First-principles data

| crystal | system | theory | remark | (+2/+1) charge transition level above the VBM of Al0.25Ga0.75As [eV] | CTL (+2/+1) depth below the Al0.25Ga0.75As CBM [eV] |
|---|---|---|---|---|---|
| V_As near the Al0.25Ga0.75As/GaAs(001) interface, with the Al0.25Ga0.75As pseudomorphic | d = 6.4 Å from interface 1 into GaAs, NN: 4 Ga | hybrid DFT (HSE06) | one site in one model; one charge is only metastable; this method missed its lab check | -0.09 | 1.66 |